DFT results

Q: What does r2SCAN give for Sr₃Ir₄Si₄ in Immm, no. 71?
A: The average Bader volume per Sr atom is 17.1 Å³, the average Bader volume per Ir atom is 26.2 Å³ and the average Bader volume per Si atom is 15.4 Å³.

Task: estimate the r2SCAN result for YFeB₂ in Pnma, no. 62.
Answer: average Bader volume per Y atom 13.5 Å³, average Bader volume per Fe atom 12.8 Å³ and average Bader volume per B atom 10.5 Å³